Simulation summary

Crystal; Space group; Theory; Share of Rashba's pattern in the conduction edge's spins in HSE06 [%]; Valley splitting of the valence edge in HSE06 [meV]; Excess of the least direct gap over the band gap with spin-orbit coupling in HSE06 [eV]
RbMo3Se3; P63/m, #176; HSE06 with spin-orbit coupling; 0.00; 0.000; 0.03
Cs3Au3Bi2; R-3m, #166; HSE06 with spin-orbit coupling; 0.00; 0.000; 0.37